First-principles data

Crystal, Symmetry, Case, Method, Calculated electronic band gap [eV]
Al2NP, Cm, "(010) surface, 5.2 Å film", HISS, 2.05